First-principles data

crystal, space group, theory, remark, mixing energy relative to TaNbN2 and TaNbC2 in the C2 structure [meV per atom]
Ta3Nb3C2N4, C2, BLYP, doubtful: it includes the strain energy of another functional's geometry, -52.74
Ta3Nb3C5N, C2, r2SCAN, doubtful: it includes the strain energy of another functional's geometry, -21.41